r2SCAN+rVV10 gives triclinic Ga2Te11(NH2)2 [P1] a formation energy of -0.22 eV/atom.
r²SCAN gives rhombohedral Cs6AuPb8 [R-3] a formation energy of -0.32 eV/atom.
r²SCAN gives cubic Ca3CTe [Pm-3m] a volume of 25.2 Å³/atom.
r²SCAN predicts that Ni2AlGe2 [P-3m1] has a volume of 13.8 Å³/atom.
r2SCAN+rVV10 predicts that orthorhombic KICl2 [Pbca] has a formation energy of -1.28 eV/atom.
r2SCAN+rVV10 predicts that rhombohedral Cs6AgSn8 [R-3] has a density of 4.49 g/cm³, a cohesive energy of 2.68 eV/atom and a states at Fermi level of 0.568 per eV per atom.
r²SCAN predicts that Ca3Sn12(BO3)10 [P-1] has a calculated Kane energy of the transition across the least direct gap of 0.00 eV.
r2SCAN+rVV10, calibrated predicts that Na4SnO3 [Cc] has an isomer shift of ¹¹⁹Sn of 1.58 mm/s.